Simulation summary

Al2TeSe (space group R3m, No. 160) was studied in MACE-MPA-0+D3(BJ) (machine-learned potential), where its formation enthalpy equals -0.5 eV per atom.